Formula  Case  Theory  Remark  Result
Σ37 (743)[-111] symmetric tilt grain boundary in CsCl-type NiAl  -  DFT (PBEsol)  not checked against measurements; a lower structure may exist; may depend on the cell's size  work of separation, W<sub>sep</sub> 3.33 J/m^2
(321) twin boundary in WSi<sub>2</sub> with the C11b structure  -  RPBE  not checked against measurements  work of separation, W<sub>sep</sub> 2.97 J/m^2
Σ3 (44-5)/(-2-27) ATGB with a [1-10] tilt axis in bcc-W  -  RPBE  not checked against measurements  work of separation, W<sub>sep</sub> 5.85 J/m^2
Σ3 (0001) twin boundary in corundum Al2O3  -  DFT (PBEsol)  not checked against measurements  work of separation, W<sub>sep</sub> 2.89 J/m^2
Σ89 (850)[001] symmetric tilt grain boundary in fcc Rh  -  DFT (PBEsol)  not checked against measurements  work of separation, W<sub>sep</sub> 4.28 J/m^2
CSL Σ3 asymmetric tilt grain boundary (55-7)/(-1-13), common axis [1-10], in fcc copper  -  r2SCAN meta-GGA  not checked against measurements; may depend on the cell's size  work of separation, W<sub>sep</sub> 2.90 J/m^2
CSL Σ3 asymmetric tilt grain boundary (11-1)/(-1-15), common axis [1-10], in fcc aluminum  -  RPBE  not checked against measurements; the work of separation may be too high  work of separation, W<sub>sep</sub> 1.26 J/m^2
the Σ3 (11 11 -4)/(1 1 16)[1-10] asymmetric tilt grain boundary in bcc Mo  -  DFT (PBEsol)  not checked against measurements  work of separation, W<sub>sep</sub> 5.53 J/m^2
Σ9 (114)[1-10] symmetric tilt grain boundary in bcc Fe  -  DFT (PBEsol)  not checked against measurements  work of separation, W<sub>sep</sub> 4.69 J/m^2
CsCl-type RhAl(110) / 8 Cl atoms nm⁻² / CsCl-type RhAl(110)  listed from the bottom up, close-packed rows parallel  DFT (PBEsol)  the same calculation in r2SCAN missed its lab check; an idealized interface  smallest work of separation among the possible fracture planes 0.32 J/m^2
two hcp ruthenium(10-10) electrodes joined by 6.9 fluorine atoms per square nanometre  listed from the bottom up, close-packed rows parallel  DFT (PBEsol)  the same calculation in r2SCAN missed its lab check; an idealized interface; a lower structure may exist  smallest work of separation among the possible fracture planes 3.37 J/m^2
(32-52) twin boundary in hcp hafnium  -  r2SCAN meta-GGA  not checked against measurements; a lower structure may exist; the work of separation may be too high; may not be converged; may depend on the cell's size; the boundary is a wide layer  work of separation, W<sub>sep</sub> 3.33 J/m^2
Σ9 (111)/(-1-15)[1-10] asymmetric tilt grain boundary in rock-salt ZrN  -  RPBE  not checked against measurements  work of separation, W<sub>sep</sub> 2.11 J/m^2
interlayer of oxygen (3.5 atoms/nm²) sandwiched between two (111) surfaces of L1_2-ordered Al<sub>3</sub>Sc  listed from the bottom up, close-packed rows parallel, the two leads aligned  RPBE  the same calculation in r2SCAN missed its lab check; an idealized interface  smallest work of separation among the possible fracture planes 1.54 J/m^2
the Σ19 (331)[1-10] symmetric tilt grain boundary in diamond-cubic Si  -  r2SCAN meta-GGA  not checked against measurements  work of separation, W<sub>sep</sub> 3.09 J/m^2
Σ3 (552)/(112)[1-10] ATGB in CsCl-type IrAl  -  r2SCAN meta-GGA  not checked against measurements  work of separation, W<sub>sep</sub> 3.47 J/m^2
Σ3 (110) twist grain boundary in bcc Nb  -  DFT (PBEsol)  not checked against measurements  work of separation, W<sub>sep</sub> 4.36 J/m^2
the (20-23)[1-210] symmetric tilt grain boundary in hcp Os  -  RPBE  not checked against measurements  work of separation, W<sub>sep</sub> 4.86 J/m^2
Σ27 (115)[1-10] symmetric tilt grain boundary in rock-salt TiC  -  r2SCAN meta-GGA  not checked against measurements  work of separation, W<sub>sep</sub> 3.11 J/m^2
Σ5 (310)[001] symmetric tilt grain boundary in fluorite CoSi2  -  RPBE  not checked against measurements; may include another fault beside the boundary; a lower structure may exist  work of separation, W<sub>sep</sub> 2.77 J/m^2
Σ11 (332)[1-10] symmetric tilt grain boundary in CsCl-type RuAl  -  DFT (PBEsol)  not checked against measurements  work of separation, W<sub>sep</sub> 4.70 J/m^2
Σ7 (321)[-111] symmetric tilt grain boundary in rock-salt MgO  -  DFT (PBEsol)  not checked against measurements  work of separation, W<sub>sep</sub> 2.05 J/m^2
[1-10] symmetric tilt boundary Σ11(113) in BCC tantalum  -  DFT (PBEsol)  not checked against measurements  work of separation, W<sub>sep</sub> 4.61 J/m^2
Σ59 (7-13)[11-2] symmetric tilt grain boundary in rock-salt TaC  -  r2SCAN meta-GGA  not checked against measurements  work of separation, W<sub>sep</sub> 3.05 J/m^2
the (130) twin boundary in C54 TiSi2  with a the shortest axis and c the longest  DFT (PBEsol)  not checked against measurements  work of separation, W<sub>sep</sub> 3.38 J/m^2
Σ3 (55-1)/(117)[1-10] asymmetric tilt GB in B1-TiN  -  RPBE  not checked against measurements; a lower structure may exist; the cut leaves faces that lie above the crystal's plain ones  work of separation, W<sub>sep</sub> 2.69 J/m^2
fcc-Ir(111)/Si/fcc-Ir(111) with an interfacial Si areal density of 3.5 nm⁻²  listed from the bottom up, close-packed rows parallel, the two leads aligned  r2SCAN meta-GGA  this method missed its lab check; an idealized interface; the parted faces rebuild  smallest work of separation among the possible fracture planes 4.58 J/m^2
Σ15 (5-12)[11-2] symmetric tilt grain boundary in fcc Ag  -  DFT (PBEsol)  not checked against measurements  work of separation, W<sub>sep</sub> 1.79 J/m^2
(411) twin boundary in β-tin  -  DFT (PBEsol)  not checked against measurements  work of separation, W<sub>sep</sub> 0.96 J/m^2
(4-21) symmetric tilt boundary in a Σ21 [11-2] bicrystal of fcc Au  -  DFT (PBEsol)  not checked against measurements  work of separation, W<sub>sep</sub> 1.98 J/m^2
the B20 CoSi(001) / 7.8 F atoms per nm² / B20 CoSi(001) junction  listed from the bottom up, close-packed rows parallel  DFT (PBEsol)  the same calculation in r2SCAN missed its lab check; an idealized interface; the parted faces rebuild  smallest work of separation among the possible fracture planes 0.61 J/m^2
the Σ27 (115)[1-10] symmetric tilt grain boundary in diamond-cubic Ge  -  r2SCAN meta-GGA  not checked against measurements  work of separation, W<sub>sep</sub> 1.81 J/m^2